Calculated properties

- tetragonal Sn₈CSi (I4̄): PBEsol single-crystal elastic constant C44 38.24 GPa, Poisson's ratio (Voigt–Reuss–Hill average) 0.269, speed of sound (longitudinal, polycrystalline) 4.027 km/s, transverse wave speed cT in a polycrystalline solid 2.265 km/s, θD^el 245.7 K
- MgVN2 (R-3m): PBEsol bulk elastic modulus 237 GPa
- rhombohedral MgAl₂HfO₆ (R3): r²SCAN+D3(BJ)-ATM relative permittivity εr (electronic contribution, averaged over directions) 3.538, directionally averaged long-wavelength refractive index 1.881, Δn (ne − no) -0.045
- HfCd (P4/nmm): r²SCAN+SOC mean atomic volume 21.3 Å^3/atom
- hexagonal NaCaLuH₆ (P6̄), -1% (0001) biaxial strain: PBEsol mean atomic volume 10.3 Å^3/atom
- monoclinic RbVOCl₄ (C2): PET-OMat-S (machine-learned potential) (remark: doubtful: it relaxed to a cell whose proportions differ from the given one's by over 8%) mean atomic volume 29.8 Å^3/atom
- tetragonal ordered In₀.₂Al₀.₈Sb (I4̄m2): MACE-MPA-0 (machine-learned potential) ΔHf -0.15 eV per atom
- tetragonal LuBi₂O₄Cl (P4/mmm), in the SmBi₂O₄Cl lattice: PBEsol average nearest-neighbor distance ⟨dNN⟩ 2.395 angstrom, average nearest-neighbor distance at the 8-coordinate Lu site 2.352 angstrom
- trigonal PdAuIn₂ (P3̄m1): r2SCAN a 4.222 angstrom, lattice parameter c 5.501 angstrom, D_calc 10.42 g/cm³, average nearest-neighbor distance ⟨dNN⟩ 2.755 angstrom, average nearest-neighbor distance around Au (CN = 8) 2.818 angstrom
- trigonal Zn₃Zr₂TiN₆ (P31m): PBEsol+U (remark: doubtful: it includes the strain energy of another functional's geometry) ΔH_mix relative to ZnZrN₂ (P3m1) and ZnTiN₂ (P3m1) 9.271 meV/atom
- tetragonal ordered K₀.₂₅Rb₀.₇₅SrBi (I4mm), +3.6% (001) biaxial strain: HSE06 wavenumber of the lowest-lying optical phonon at the Brillouin zone centre (negative if imaginary) 13.02 cm-1
- Rb4I3BrF4 (Amm2): HSE06 D_calc 3.976 g/cm³, average nearest-neighbor distance ⟨dNN⟩ 2.632 angstrom, a 5.922 angstrom, lattice constant b 5.912 angstrom, lattice parameter c 20.96 angstrom, average nearest-neighbor distance around Br (CN = 2) 2.738 angstrom
- face-centered cubic Pd: GW (G0W0 from PBEsol) calculated E_gap 0.00 eV [experiment: band gap = 0 eV (a metal, no gap)]
- rhombohedral Na₄BaAs₂ (R3̄m): HSE06 a 5.001 angstrom, lattice parameter c 26.22 angstrom, D_calc 3.325 g/cm³, average nearest-neighbor distance ⟨dNN⟩ 3.023 angstrom
- rhombohedral Ba₂LaNbO₆ (R3̄): MN15 calculated E_gap 6.40 eV
- rhombohedral ordered CdS₀.₂₅Se₀.₅Te₀.₂₅ (R3m), +1% (101̄0) biaxial strain: Stillinger-Weber (force field) strain energy 1.749 meV/atom, average in-plane normal stress (+ tensile, − compressive) 0.958 GPa